Simulation summary

| crystal | case | theory | length of the shortest H–Hf bond at the defect center in a supercell of 96 lattice sites with single-k-point sampling [angstrom] |
|---|---|---|---|
| zircon-type hafnium silicate | pair made of a H interstitial defect and an O vacancy defect, charge state -2, C1 symmetry | RPBE at r2SCAN's lattice | 1.876 |